{"compound": "fifth transition state in the aqueous cleavage of the Si-N bond of Si(NH2)(OH)2-N(SiH3)2 (a cluster model of silicon nitride) by HO2⁻ (keeping its O-O bond)", "system": "3 further explicit waters, etchant at 1 mol/L, associative path; at this point: Si-N breaks", "method": "B3LYP-D4/C-PCM", "Si–N(leaving group) distance [angstrom]": 2.354, "magnitude of the imaginary wavenumber [1/cm]": 98}
{"compound": "β-Ga₂O₃", "space_group": "C2/m", "system": "N dopant on an O site next to an O vacancy, first O site 3-coordinate by Ga, mean 1.91 Å, second O site 4-coordinate by Ga, mean 2.01 Å, spin-only moments 0 μB (charge +1) and 1 μB (charge 0), charge +1 in a higher-lying local minimum", "method": "r2SCAN", "remark": "one charge is never the lowest (negative U); one vibration describes it poorly; the host also self-traps holes; from an extrapolated curve; such barriers missed their lab check, and real ones can be far lower", "hole capture barrier from Marcus theory (initial charge state 0) [eV]": 0.02}
{"compound": "gas-phase protolysis Ir(Me-amd)(CO)₂ + HCOOH → Ir(HCOO)(CO)₂ + HMe-amd", "system": "HMe-amd: N,N'-dimethylacetamidine, Me-amd: N,N'-dimethylacetamidinate", "method": "transition-state theory with Eckart tunneling on ωB97M-V//ωB97X-D3(BJ)", "remark": "this method missed its lab check on rates", "decadic logarithm of the fraction of reactive collisions in the infinite-pressure limit at 100 °C": -9.4, "decadic logarithm of the fraction of reactive collisions in the infinite-pressure limit at 200 °C": -8.7, "decadic logarithm of the fraction of reactive collisions in the infinite-pressure limit at 300 °C": -8.3, "decadic logarithm of the fraction of reactive collisions in the infinite-pressure limit at 400 °C": -8.0}
{"compound": "F-covered bixbyite In₂O₃(111) with 3.4 F atoms per nm²", "system": "ligand transfer F* + AlCl(CH3)2 → Cl* + AlF(CH3)2, which hands Cl to a top In atom (originally bonded to 3 O and 3 F), periodic surface cell, 1.78 nm² in area", "method": "r²SCAN+rVV10", "remark": "the saddle may be that of another motion", "ΔZPE of the transition state relative to the separated reactants [eV]": 0.01}
{"compound": "α-cristobalite SiO2(101) with 4.9 single silanols per nm²", "system": "band of the O-H stretch of hydrogen-bonded OH bonded to Hf and Si (one mode per cell) at the reacting site before the step O-HfCl3* + H2Se → O-HfCl2(SeH)* + HCl (earlier: HfCl4 binds at O-H and loses Cl as HCl), 1.6 nm² cell", "method": "PBEsol", "remark": "such values missed their lab check in r2SCAN+rVV10", "harmonic frequency [1/cm]": 3267}
{"compound": "4H-SiC", "system": "S dopant on a C site next to interstitial N, at a hexagonal (h) C lattice site, total spin moment 1 μB in the 0 charge state and 0 μB in the -1 charge state, a metastable rather than ground state in the 0 charge state", "method": "r2SCAN", "remark": "one charge is never the lowest (negative U); such values missed their lab check", "relaxation energy in charge state 0, from the equilibrium geometry of charge state -1 [eV]": 0.46, "Huang–Rhys factor in charge state 0, starting from the geometry of charge state -1": 7.7, "effective vibrational quantum ħΩ at charge 0 along the generalized coordinate Q between charge states 0 and -1 [meV]": 54, "relaxation energy in charge state -1, from the equilibrium geometry of charge state 0 [eV]": 0.60, "Huang–Rhys factor in charge state -1, starting from the geometry of charge state 0": 9.0, "effective vibrational quantum ħΩ at charge -1 along the generalized coordinate Q between charge states 0 and -1 [meV]": 62}
{"compound": "alpha-Al₂O₃", "system": "Ga dopant on an Al site next to interstitial H, charge 0, spin 1/2, about C3 symmetry, nucleus: O with 4 Al at 1.87 to 1.99 Å and 1 H at 2.02 Å, 2.02 Å from the atom with the most spin, mean of 3 alike", "method": "HSE06", "remark": "this charge is never the stable one", "PAW-sphere p spin population of the atom [electrons]": 0.041}
{"compound": "TiSi₂", "space_group": "Cmcm", "system": "La diffusing by the vacancy mechanism, on the Si site, paired with a V_Si, axes a < c < b", "method": "optB86b-vdW on r²SCAN geometries", "remark": "not checked against measurements; activation energies built on it missed their lab check", "migration energy along [100] [eV]": 2.41, "upper bound on Em for in-plane migration in (010) [eV]": 2.50, "Em (3D), upper bound [eV]": 3.77, "highest transition-state energy among the impurity hops, referenced to the ground-state impurity–vacancy complex [eV]": 2.41}
{"compound": "reaction Al(CH3CH(CH2)CH3)(N(CH3)2)* → Al(CH3CH(CH2)CH3)* + N(CH3)2* on Al-terminated D023-ZrAl3(110)", "method": "harmonic transition-state theory on rev-vdW-DF2", "remark": "this method missed its lab check on barriers", "log₁₀ of the forward rate constant kf (s⁻¹) at 200 °C": 5.9, "log₁₀ of the forward rate constant kf (s⁻¹) at 300 °C": 7.2, "log₁₀ of the forward rate constant kf (s⁻¹) at 400 °C": 8.2, "log10(k_rev/s⁻¹) at 300 °C, per site at unit coverages": 6.6}
{"compound": "individual tungsten adatom on a two-monolayer pseudomorphic copper film on Ir(111)", "method": "RPBE", "remark": "not checked against measurements; the adatom is metastable, as it's lower once it enters or rearranges the surface; it may sink or react before it hops; it's partly embedded in the top layer; functionals disagree on its spin; the added element's arrangement is assumed", "surface migration energy by the hopping mechanism, easiest direction [eV]": 0.226, "activation barrier for atomic exchange between the adatom and the surface layer [eV]": 0.156}
{"compound": "ZB GaAs", "system": "As-on-Ga antisite next to an O dopant on an As site, charge state 0, total spin 1/2, approximate point group C3v", "method": "r²SCAN on HSE06 geometries", "remark": "this charge is never the stable one; the cell is far too small for this state", "integrated spin density summed over all As sites [electrons]": 0.47, "integrated spin density summed over all Ga sites [electrons]": 0.50, "integrated spin density summed over all O sites [electrons]": 0.04}
{"compound": "cubic zinc-blende GaN with 8.33% of the cations substituted by Be and 8.33% by Hf", "system": "zero stress, one Ga₄₀Be₄Hf₄N₄₈ special quasirandom structure (SQS)", "method": "HSE06 on r²SCAN+rVV10 geometries", "remark": "not checked against measurements", "relative energy (wurtzite phase = 0) [meV per formula unit]": 12.3}
{"compound": "unsupported 10-cation-layer (011) slab cleaved from ferroelectric o-ZrO₂ (Pca21)", "system": "polar axis: c, adsorbates: none", "method": "r²SCAN+rVV10", "remark": "not checked against measurements; it may have no barrier to the lower form; only metastable", "film-center polar displacement along the bulk polar direction divided by the bulk polar displacement [%]": 63, "in-plane polar displacement of cations relative to anions at the film centre (magnitude) [angstrom]": 0.193, "surface-normal component of the polar displacement at mid-thickness (cations vs. anions, toward the positive face) [angstrom]": 0.066}
{"compound": "XeF₂ on amorphous HfO₂ bearing 6.7 nm⁻² F", "system": "non-dissociative adsorption, θ = 0.84 nm⁻²", "method": "r²SCAN+rVV10", "remark": "not checked against measurements; one small patch, and a learned potential made the glass; the surface is metastable, as it has a lower form; at best metastable, as a reacted form is lower in r2SCAN+rVV10", "adsorption energy, defined as E(adsorbate/surface) − E(surface) − E(free adsorbate) [eV]": -1.12}
{"compound": "PtSSe (Se-Pt-S from the bottom) on SnS₂ bilayer with both layers on AbC sites", "system": "stacking sequence read from the bottom up, capital letters denote anions, lattice-matched by strain", "method": "rev-vdW-DF2", "remark": "not checked against measurements", "electrostatic potential difference (vacuum above minus vacuum below) [mV]": -732.2, "frequency of the shearing vibration between rigid layers [1/cm]": 19.9, "out-of-plane rigid-layer mode frequency [1/cm]": 27.2}
{"compound": "a-InZnO (In:Zn = 1:2)", "system": "O atom (bonded to 1 In and 3 Zn; 3.47 Å from the defect) at an O vacancy (charge +2; the missing O was bonded to 1 In and 3 Zn; nearest metals Zn at 1.8 Å, In at 2.5 Å, Zn at 2.5 Å, Zn at 2.6 Å and In at 3.3 Å)", "method": "r2SCAN", "remark": "not checked against measurements; a learned potential made the glass; includes a lasting rearrangement of the glass; without the cell's charged background, about 0.2 eV higher per unit of positive charge; with the core hole its sign may differ", "initial-state O 1s binding energy relative to the average for oxygen in the defect-free film [eV]": 0.58, "initial-state contribution to the O 1s binding energy shift, referenced to the same atom with no defect present [eV]": -0.08}